Simulation summary

transition-state theory on HSE06-D3(BJ)//r2SCAN+rVV10 predicts that tetrakis(dimethylamido)hafnium adsorbed on a full inhibitor layer of pivalic acid (bound by tBuCOOH + OH* → C5H9O2* + H2O; 2.8 per nm²), less one molecule per cell, on amorphous SiO₂ with 4.1 OH per 100 Å² of surface (in-plane cell area 1.45 nm²) (remark: not checked against measurements; one patch of a glass that a learned potential made; the slab has a lower form; with estimated vibrations) has a Arrhenius activation energy of molecular desorption (250 °C) of 0.89 eV, a log10 of the rate constant of molecular desorption in s⁻¹ (150 °C) of 8.4, a log10 of the rate constant of molecular desorption in s⁻¹ (250 °C) of 10.5 and a log10 of the rate constant of molecular desorption in s⁻¹ (350 °C) of 11.9.